DFT results

NiPd2Be3 (space group P4/mmm) by DFT-PBEsol => net moment 0.00 μB per atom
ScVNi2P2 (space group P21/m) by DFT-r2SCAN (remark: the magnetic order is undecided) => net moment 0.33 μB per atom
W2O5Cl2 (space group C2/m) by optB86b-vdW => net moment 0.00 μB per atom
Zr2CSb (space group P63/mmc) by DFT-r2SCAN => net moment 0.00 μB per atom
PtTlPb (space group F-43m) by DFT-r2SCAN => net moment 0.00 μB per atom
Bi2Sb2Te3 (space group R-3m) by r²SCAN+rVV10 => net moment 0.00 μB per atom
KBi (space group Cmcm) by r²SCAN+rVV10 => net moment 0.00 μB per atom
LaNiPt4 (space group P-6m2) by DFT-r2SCAN => net moment 0.00 μB per atom
LiBaAgS2 (space group P3m1) by r²SCAN+rVV10 => net moment 0.00 μB per atom
La6TeO12 (space group R-3) by DFT-r2SCAN => net moment 0.00 μB per atom
Mg2PN3 (space group Cmc21) by r²SCAN+rVV10 => net moment 0.00 μB per atom
TiAsTe (space group Immm) by DFT-r2SCAN => net moment 0.00 μB per atom
NaCdO(OH) (space group Cmcm) by r²SCAN+rVV10 => net moment 0.00 μB per atom
Be2ThTe4 (space group Cccm) by DFT-r2SCAN => net moment 0.00 μB per atom
LiMgHfH5 (space group R3m) by DFT-r2SCAN => net moment 0.00 μB per atom
XeO2F2 (space group Cmcm) by r²SCAN+rVV10 => net moment 0.00 μB per atom
Zr5Bi3P (space group P63/mcm) by DFT-r2SCAN => net moment 0.00 μB per atom
NaCl-type stannous sulfide by vdW-DF3-opt2 => net moment 0.00 μB per atom
Cu3Si4P7 (space group Imm2) by DFT-r2SCAN => net moment 0.00 μB per atom
NiSbAs (space group Pmn21) by DFT-r2SCAN => net moment 0.00 μB per atom
NaLaGeSe4 (space group Ama2) by r²SCAN+rVV10 => net moment 0.00 μB per atom
Heusler Rh2CuSn by DFT-r2SCAN => net moment 0.00 μB per atom
Pb2PoTe (space group P4/mmm) by r²SCAN+rVV10 => net moment 0.00 μB per atom
Pd2HfIn (space group Fm-3m) by DFT-r2SCAN => net moment 0.00 μB per atom